{"compound": "pristine monoclinic HfO2(001)", "system": "O atom (bonded to C, and to 2 Hf of the surface) of intact adsorbed hexafluoroacetylacetone (enol), coverage 0.95 × 10¹⁴ cm⁻²", "method": "PBEsol ΔSCF on r2SCAN+rVV10 geometries", "remark": "not checked against measurements; the surface is metastable, as it has a lower form; at best metastable, as a reacted form is lower; a bond of the surface opens", "O 1s CLBE shift referenced to the O bonded to C in the free Hhfac molecule [eV]": -0.94}
{"compound": "HfO2/SiO2 (IL)/Si(110)", "system": "O atom (bonded to 1 H at 0.98 Å and 2 Si at 1.73 to 1.86 Å; bonded to the added H; 0.8 Å into the amorphous SiO2 from the Si/SiO2 interface at the channel's lower face) at interstitial H (charge +1; 1.5 Å into the amorphous SiO2 from the Si/SiO2 interface at the channel's lower face) in a stack", "method": "HSE06 ΔSCF", "remark": "atoms' shifts narrowly missed their lab check; one small model of the interface", "O 1s CLS vs. the average BE in the interior of the defect-free a-SiO2 layer atop the channel [eV]": 2.41}
{"compound": "SiO2 on (1-100) 4H-SiC", "system": "O atom (bonded to 2 Si at 1.65 Å with an angle of 116°; bonded to the added Si; 1.6 Å into the amorphous SiO2 from the interface) at Si on C's site (charge 0; 0.2 Å into the amorphous SiO2 from the interface) in a stack", "method": "r2SCAN ΔSCF on HSE06 geometries", "remark": "atoms' shifts narrowly missed their lab check; one small model of the interface", "O 1s BE shift vs. the same atom without the defect [eV]": -0.29}
{"compound": "amorphous Ga-Zn oxide (Ga:Zn = 5:1)", "system": "O atom (neighbours Ga at 1.87 Å (which has 4 O), Ga at 1.88 Å (4 O), Ga at 1.91 Å (3 O); 2.73 Å from the defect) at interstitial H (charge -1; as H on metal; nearest metals Ga at 1.6 Å, Zn at 2.2 Å, Zn at 2.8 Å, Ga at 2.9 Å and Ga at 3.0 Å)", "method": "LAK ΔSCF on r2SCAN geometries", "remark": "not checked against measurements; a learned potential made the glass; usually not the lowest form at this charge; without the cell's charged background, about 0.2 eV higher per unit of positive charge", "E_B(O 1s) − ⟨E_B(O 1s, defect-free film)⟩ [eV]": 0.75}
{"compound": "TiN(111)/o-Hf0.5Zr0.5O2/TiN(111) capacitor with 5.6 excess O atoms/nm²", "system": "O atom (bonded to 2 Hf at 2.03 to 2.16 Å and 1 Zr at 2.05 Å; 2.9 Å from the defect's centre; 4.2 Å into the orthorhombic Hf0.5Zr0.5O2 from the electrode's outer plane that the polarization points away from) at Al on Zr's site (3.1 Å into the orthorhombic Hf0.5Zr0.5O2 from the electrode's outer plane that the polarization points away from) in a stack", "method": "PBEsol ΔSCF on r2SCAN geometries", "remark": "atoms' shifts narrowly missed their lab check; one small model of the interface; the oxide has a head-to-head domain wall; the shift's zero is unsure by a few tenths of an eV", "O 1s core-level binding energy shift, referenced to the mean line 3 to 5.5 Å from the metal in orthorhombic Hf0.5Zr0.5O2 without the defect [eV]": -0.55, "initial-state part of the O 1s shift (relative to the mean line 3 to 5.5 Å from the metal in the orthorhombic Hf0.5Zr0.5O2 without the defect) [eV]": -0.64, "final-state (screening) part of the O 1s shift (relative to the mean line 3 to 5.5 Å from the metal in the orthorhombic Hf0.5Zr0.5O2 without the defect) [eV]": 0.09}
{"compound": "Ti3AlC(001)/m-HfO2(001)/Ti3AlC(001) MIM structure", "system": "O atom (bonded to 1 Al at 1.86 Å and 2 Hf at 2.03 to 2.08 Å; 3.1 Å from the defect's centre; 2.0 Å into the monoclinic HfO2(001) from the electrode's outer plane) at Si on Ti's site (in the electrode's outer plane) in a stack", "method": "r2SCAN ΔSCF", "remark": "atoms' shifts narrowly missed their lab check; one small model of the interface; atoms move off their sites; the stack's own moments are left out; the shift's zero is unsure by a few tenths of an eV", "O 1s binding energy shift referenced to the average in defect-free monoclinic HfO2(001) at 3–5.5 Å from the metal [eV]": -0.62}
{"compound": "amorphous HfO2 on an amorphous In3GaZn2O8 substrate", "system": "O atom (bonded to 1 H at 1.05 Å, 1 Ga at 1.87 Å and 1 In at 2.14 Å; bonded to the added H; 5.9 Å into the amorphous In3GaZn2O8 from the interface) at interstitial H (charge +1; 6.2 Å into the amorphous In3GaZn2O8 from the interface) in a stack", "method": "HSE06 ΔSCF", "remark": "atoms' shifts narrowly missed their lab check; one small model of the interface", "O 1s BE shift vs. the same atom without the defect [eV]": 1.28}
{"compound": "amorphous 2:3:1 indium-gallium-zinc oxide", "system": "O atom (neighbours Ga at 1.89 Å (which has 4 O), Ga at 1.97 Å (4 O), In at 2.20 Å (5 O); 1.97 Å from the defect) at an O vacancy (charge +2; the missing O was bonded to 1 In and 2 Ga; nearest metals Ga at 2.0 Å, In at 2.0 Å, Ga at 3.0 Å, Ga at 3.1 Å and Ga at 3.5 Å)", "method": "r2SCAN ΔSCF", "remark": "not checked against measurements; a learned potential made the glass; without the cell's charged background, about 0.2 eV higher per unit of positive charge", "E_B(O 1s) − ⟨E_B(O 1s, defect-free film)⟩ [eV]": 0.66}
{"compound": "hexagonal lanthana", "system": "Sr-on-La substitution, charge -1, atom: O with 3 La at 2.33 to 2.41 Å and 1 Sr at 2.44 Å, 2.4 Å from the defect", "method": "r2SCAN ΔSCF", "remark": "such values missed their lab check", "O 1s core-level shift relative to the same site in the perfect crystal [eV]": -0.27, "O 1s BE shift referenced to the mean over O sites in the pristine host [eV]": -0.14, "initial-state O 1s binding-energy shift with respect to the corresponding site in the pristine crystal [eV]": -0.31, "final-state contribution to the O 1s core-level shift relative to the same site in the perfect crystal [eV]": 0.04}
{"compound": "amorphous 3:2:1 indium-gallium-zinc oxide", "system": "O atom (neighbours Zn at 2.04 Å (which has 4 O), Zn at 2.05 Å (3 O), In at 2.06 Å (6 O), In at 2.13 Å (6 O); 3.56 Å from the defect) at an O vacancy holding one H (charge -1; as H on metal; the missing O was bonded to 1 In, 1 Ga and 1 Zn; nearest metals In at 1.9 Å, Ga at 2.0 Å, Zn at 2.4 Å, In at 2.5 Å and Ga at 3.0 Å)", "method": "HSE06 ΔSCF on r2SCAN geometries", "remark": "not checked against measurements; a learned potential made the glass; it may ionize in a larger cell; metals trap two of the electrons, and in HSE06 such forms are almost never as stable as charge +1; includes a lasting rearrangement of the glass; without the cell's charged background, about 0.2 eV higher per unit of positive charge", "E_B(O 1s) − ⟨E_B(O 1s, defect-free film)⟩ [eV]": -0.17}
{"compound": "pristine monoclinic ZrO2(-111)", "system": "O atom (in C3H5O2; bonded to C, and to Zr of the surface; one of 2 alike) of reacted EtCOOH (split into C3H5O2 (on Zr) and H (on O)), coverage 0.75 × 10¹⁴ cm⁻²", "method": "r2SCAN ΔSCF on r2SCAN+rVV10 geometries", "remark": "not checked against measurements; other products may be lower", "core-level O 1s binding-energy shift relative to O bonded to C in gaseous EtCOOH [eV]": -1.14, "initial-state part of the O 1s shift (relative to O bonded to C in gaseous EtCOOH) [eV]": 0.73, "final-state (screening) part of the O 1s shift (relative to O bonded to C in gaseous EtCOOH) [eV]": -1.87}
{"compound": "amorphous 1:4:1 indium-gallium-zinc oxide", "system": "O atom (of a hydroxyl; neighbours Ga at 1.94 Å (which has 5 O), In at 2.36 Å (6 O); H at 0.968 Å; 0.97 Å from the defect) at interstitial H (charge -1; as a hydroxyl; nearest metals Ga at 2.4 Å, Ga at 2.7 Å, In at 2.8 Å, In at 3.0 Å and Ga at 3.1 Å)", "method": "r2SCAN ΔSCF", "remark": "a learned potential made the glass; metals trap two of the electrons, and in HSE06 such forms are almost never as stable as charge +1; without the cell's charged background, about 0.2 eV higher per unit of positive charge", "E_B(O 1s) − ⟨E_B(O 1s, defect-free film)⟩ [eV]": 1.26}
{"compound": "amorphous HfO2 layer between (001)-oriented TaN electrodes with an additional 4.8 oxygen atoms per square nanometre", "system": "O atom (bonded to 1 Ta at 2.10 Å and 3 Hf at 2.12 to 2.34 Å; 2.6 Å from the defect's centre; 2.0 Å into the amorphous HfO2 from the electrode's outer plane) at an O vacancy (2.0 Å into the amorphous HfO2 from the electrode's outer plane) in a stack", "method": "r2SCAN ΔSCF", "remark": "atoms' shifts narrowly missed their lab check; one small model of the interface; the stack has a lower, rebuilt form; includes a wider rearrangement of the stack; atoms move off their sites; the shift's zero is unsure by a few tenths of an eV", "O 1s XPS peak shift toward higher binding energy relative to the mean line of defect-free a-HfO2 at 3–5.5 Å from the metal [eV]": 0.05}
{"compound": "a-In-Ga-O (cation ratio In:Ga = 1:1)", "system": "O atom (neighbours Ga at 1.98 Å (which has 5 O), In at 2.15 Å (6 O), In at 2.17 Å (6 O), In at 2.25 Å (5 O); 2.03 Å from the defect) at an O vacancy holding one H (charge +1; as H on metal; the missing O was bonded to 2 In and 2 Ga; nearest metals Ga at 1.6 Å, In at 2.2 Å, In at 2.3 Å, Ga at 2.6 Å and Ga at 3.6 Å)", "method": "r2SCAN ΔSCF", "remark": "not checked against measurements; a learned potential made the glass; without the cell's charged background, about 0.2 eV higher per unit of positive charge", "E_B(O 1s) − ⟨E_B(O 1s, defect-free film)⟩ [eV]": 0.01}
{"compound": "adsorbate-free W (110) facet", "system": "O atom (bonded to C) of intact adsorbed tricarbonyl(1,3-cyclohexadiene)ruthenium, coverage 0.88 × 10¹⁴ cm⁻²", "method": "RPBE ΔSCF on r2SCAN+rVV10 geometries", "remark": "not checked against measurements; partly dissociated, with a bond stretched by over 18%; a charge-transfer final state, so the main line may lie higher", "core-level O 1s binding-energy shift (relative to O bonded to C in gaseous Ru(chd)(CO)3, after adding the adsorbate-free surface's work function) [eV]": -1.84}
{"compound": "amorphous 2:1:2 indium-gallium-zinc oxide", "system": "O atom (neighbours Ga at 1.93 Å (which has 4 O), Ga at 1.95 Å (3 O), Zn at 2.01 Å (4 O), In at 2.55 Å (6 O); 3.16 Å from the defect) at interstitial H (charge -1; as H on metal; nearest metals Ga at 1.6 Å, Ga at 1.9 Å, Zn at 3.1 Å, In at 3.1 Å and Ga at 3.4 Å)", "method": "LAK ΔSCF on r2SCAN geometries", "remark": "not checked against measurements; a learned potential made the glass; usually not the lowest form at this charge; includes a lasting rearrangement of the glass; without the cell's charged background, about 0.2 eV higher per unit of positive charge", "E_B(O 1s) − ⟨E_B(O 1s, defect-free film)⟩ [eV]": 0.89}
{"compound": "low quartz (silicon dioxide)", "system": "defect pair of a B-on-Si substitution and Cu in an interstitial position, charge 0, atom: O with 1 B at 1.52 Å, 1 Si at 1.62 Å and 1 Cu at 2.04 Å, 1.5 Å from the defect", "method": "r2SCAN ΔSCF", "remark": "such values missed their lab check", "O 1s binding energy shift with respect to the pristine bulk [eV]": -0.60, "O 1s BE shift due to initial-state effects, relative to the perfect lattice [eV]": -0.21, "core-hole screening component of the oxygen 1s XPS chemical shift vs. the defect-free crystal [eV]": -0.39}
{"compound": "a-HfO2 on monolayer WSe2", "system": "O atom (bonded to 3 Hf at 1.99 to 2.17 Å; 0.2 Å from the defect's centre; 6.2 Å into the amorphous HfO2 from the interface) at an O vacancy (charge +2; 6.4 Å into the amorphous HfO2 from the interface) in a stack", "method": "PBEsol ΔSCF on HSE06+D3(BJ) geometries", "remark": "atoms' shifts narrowly missed their lab check; one small model of the interface; includes a wider rearrangement of the stack; an unsure alignment; atoms move off their sites; the defect has rebonded away from its first site", "O 1s BE shift vs. the same atom without the defect [eV]": 0.33, "initial-state component of the O 1s CLS vs. the same atom in the defect-free cell [eV]": 0.28, "screening part of the defect-induced O 1s core-level shift (same atom, with vs. without the defect) [eV]": 0.05}
{"compound": "a-Ga-Zn-O (cation ratio Ga:Zn = 1:1)", "system": "O atom (neighbours Ga at 1.91 Å (which has 4 O), Zn at 1.96 Å (3 O), Zn at 2.07 Å (4 O), Zn at 2.14 Å (4 O); 3.06 Å from the defect) at an O vacancy with one H 2.2 Å away (charge -1; as H on metal; the missing O was bonded to 1 Ga and 3 Zn; the metals nearest to the vacant site are Ga at 1.5 Å, Zn at 1.7 Å, Zn at 1.8 Å, Zn at 2.0 Å and Ga at 3.3 Å)", "method": "HSE06 ΔSCF on r2SCAN geometries", "remark": "not checked against measurements; a learned potential made the glass; metals trap two of the electrons; without the cell's charged background, about 0.2 eV higher per unit of positive charge", "E_B(O 1s) − ⟨E_B(O 1s, defect-free film)⟩ [eV]": 0.34}
{"compound": "Si(001)–Si4O5N2 interface", "system": "O atom (bonded to 2 Si at 1.66 Å with an angle of 175°; 1.5 Å from the defect's centre; 2.6 Å into the amorphous Si4O5N2 from the interface) at an O vacancy with added F (charge -1; 2.1 Å into the amorphous Si4O5N2 from the interface) in a stack", "method": "HSE06 ΔSCF", "remark": "atoms' shifts narrowly missed their lab check; one small model of the interface", "O 1s BE shift vs. the same atom without the defect [eV]": -0.44}
{"compound": "a-In-Ga-O (cation ratio In:Ga = 3:1)", "system": "O atom (neighbours In at 2.09 Å (which has 5 O), In at 2.14 Å (6 O), In at 2.20 Å (6 O), In at 2.31 Å (6 O)), undefected host, quenched structure no. 8", "method": "HSE06 ΔSCF on r2SCAN geometries", "remark": "not checked against measurements; a learned potential made the glass", "E_B(O 1s) − ⟨E_B(O 1s, defect-free film)⟩ [eV]": 0.08}
{"compound": "sapphire (aluminum oxide)", "system": "defect pair of a La-on-Al substitution and a La-on-Al substitution, charge 0, atom: O with 2 Al at 1.79 to 1.92 Å and 2 La at 2.14 to 2.39 Å, 2.1 Å from the defect", "method": "HSE06 ΔSCF on r2SCAN geometries", "remark": "such values missed their lab check", "O 1s binding energy shift with respect to the pristine bulk [eV]": -1.14}
{"compound": "adsorbate-free Ru (0001) facet", "system": "O atom (bonded to C and Ti, and to Ru of the surface; one of 3 alike) of intact adsorbed Ti(OiPr)4, coverage 0.63 × 10¹⁴ cm⁻²", "method": "PBEsol ΔSCF on r2SCAN+rVV10 geometries", "remark": "not checked against measurements", "core-level O 1s binding-energy shift (relative to O bonded to C and Ti in gaseous Ti(OiPr)4, after adding the adsorbate-free surface's work function) [eV]": 0.47}
{"compound": "GaN(0001) with an overlayer of Al2O3", "system": "O atom (bonded to 1 H at 0.98 Å and 2 Al at 1.85 to 1.89 Å; bonded to the added H; 5.1 Å into the amorphous Al2O3 from the interface at the N face (000-1) of GaN) at interstitial H (charge +1; 5.3 Å into the amorphous Al2O3 from the interface at the N face (000-1) of GaN) in a stack", "method": "r2SCAN ΔSCF on HSE06 geometries", "remark": "atoms' shifts narrowly missed their lab check; one small model of the interface; the glass has partly ordered; includes a wider rearrangement of the stack", "O 1s BE shift vs. the same atom without the defect [eV]": 2.40}
{"compound": "SiO2 on Si(110)", "system": "O atom (bonded to 1 P at 1.61 Å and 1 Si at 1.63 Å with an angle of 153°; bonded to the added P; 1.8 Å into the amorphous SiO2 from the interface) at a Si dangling bond (backed by two O and one Si) with P in place of the Si (charge 0; 1.5 Å into the amorphous SiO2 from the interface) in a stack", "method": "PBEsol ΔSCF on HSE06 geometries", "remark": "atoms' shifts narrowly missed their lab check; one small model of the interface", "O 1s BE shift vs. the same atom without the defect [eV]": 0.14, "initial-state component of the O 1s CLS vs. the same atom in the defect-free cell [eV]": 0.50, "screening part of the defect-induced O 1s core-level shift (same atom, with vs. without the defect) [eV]": -0.36}
{"compound": "amorphous In-Ga oxide (In:Ga = 1:2)", "system": "O atom (of a hydroxyl; neighbours Ga at 1.83 Å (which has 4 O), In at 2.19 Å (6 O); H at 0.974 Å; 0.97 Å from the defect) at interstitial H (charge -1; as a hydroxyl; nearest metals Ga at 2.5 Å, In at 2.7 Å, Ga at 2.8 Å, Ga at 3.0 Å and In at 3.1 Å)", "method": "r2SCAN ΔSCF", "remark": "a learned potential made the glass; metals trap two of the electrons, and in HSE06 such forms are almost never as stable as charge +1; without the cell's charged background, about 0.2 eV higher per unit of positive charge", "E_B(O 1s) − ⟨E_B(O 1s, defect-free film)⟩ [eV]": 1.04}
{"compound": "amorphous 1:1:4 indium-gallium-zinc oxide", "system": "O atom (neighbours Zn at 1.95 Å (which has 4 O), Zn at 2.04 Å (3 O), Zn at 2.05 Å (4 O), In at 2.14 Å (5 O); 2.53 Å from the defect) at an O vacancy holding one H (charge +1; as H on metal; the missing O was bonded to 1 In and 3 Zn; nearest metals Zn at 1.8 Å, Zn at 1.8 Å, Zn at 2.0 Å, In at 2.4 Å and Ga at 3.6 Å)", "method": "HSE06 ΔSCF on r2SCAN geometries", "remark": "not checked against measurements; a learned potential made the glass; without the cell's charged background, about 0.2 eV higher per unit of positive charge", "E_B(O 1s) − ⟨E_B(O 1s, defect-free film)⟩ [eV]": 0.32}
{"compound": "cuprite (copper(I) oxide)", "system": "defect pair of a Zn-on-Cu substitution and an O-site vacancy, charge -1, atom: O with 3 Cu at 1.84 to 1.86 Å and 1 Zn at 2.01 Å, 2.0 Å from the defect", "method": "HSE06 ΔSCF on r2SCAN geometries", "remark": "such values missed their lab check", "O 1s binding energy shift with respect to the pristine bulk [eV]": -1.04}
{"compound": "amorphous In-Ga-Zn oxide (In:Ga:Zn = 5:1:3)", "system": "O atom (neighbours Ga at 1.88 Å (which has 5 O), Zn at 1.94 Å (5 O), Zn at 2.03 Å (4 O), In at 2.31 Å (6 O); 2.54 Å from the defect) at interstitial H (charge -1; as H on metal; nearest metals Zn at 1.7 Å, Zn at 1.9 Å, In at 2.3 Å, Ga at 2.4 Å and Zn at 3.1 Å)", "method": "LAK ΔSCF on r2SCAN geometries", "remark": "not checked against measurements; a learned potential made the glass; usually not the lowest form at this charge; without the cell's charged background, about 0.2 eV higher per unit of positive charge", "E_B(O 1s) − ⟨E_B(O 1s, defect-free film)⟩ [eV]": -0.32}
{"compound": "Al2O3 on cation-terminated In0.5Ga0.5As(001)", "system": "O atom (bonded to 3 Al at 1.78 to 1.87 Å; 2.9 Å from the defect's centre; 2.3 Å into the amorphous Al2O3 from the interface) at a Ga dangling bond (backed by two As and one O) with added OH (charge 0; 0.2 Å into the amorphous Al2O3 from the interface) in a stack", "method": "r2SCAN ΔSCF on HSE06 geometries", "remark": "atoms' shifts narrowly missed their lab check; one small model of the interface; the alloy is an ordered stand-in", "O 1s BE shift vs. the same atom without the defect [eV]": 0.16}
{"compound": "amorphous HfO2 on an amorphous InGaZnO4 substrate", "system": "O atom (bonded to 3 Hf at 2.10 to 2.19 Å; 2.4 Å from the defect's centre; 2.0 Å into the amorphous HfO2 from the interface) at an O vacancy (charge +2; 3.3 Å into the amorphous HfO2 from the interface) in a stack", "method": "HSE06 ΔSCF", "remark": "atoms' shifts narrowly missed their lab check; one small model of the interface", "O 1s BE shift vs. the same atom without the defect [eV]": 0.62}
{"compound": "a-In-Zn-O (cation ratio In:Zn = 2:1)", "system": "O atom (neighbours Zn at 1.89 Å (which has 4 O), In at 2.12 Å (5 O), Zn at 2.13 Å (5 O), In at 2.32 Å (6 O)), undefected host, quenched structure no. 7", "method": "LAK ΔSCF on r2SCAN geometries", "remark": "not checked against measurements; a learned potential made the glass", "E_B(O 1s) − ⟨E_B(O 1s, defect-free film)⟩ [eV]": 0.34}